PBEsol ΔSCF on r2SCAN+rVV10 geometries run on bare NiSi(010), in the setting Pnma, whose b is the shortest axis, surface Ni atom (bonded to H and 4 Si, and to Ge of the adsorbate; 0.3 Å above the adsorbate-free surface's top heavy atom) beside intact adsorbed GeH4, coverage 0.89 per nm² (remark: its lab check passed, but had no case like this; the thin slab distorts; the surface is metastable, as it has a lower form; partly dissociated, with a bond stretched by over 18%; at best metastable, as a reacted form is lower) finished: ΔEB(Ni 2p3/2) relative to the substrate line = -0.22 eV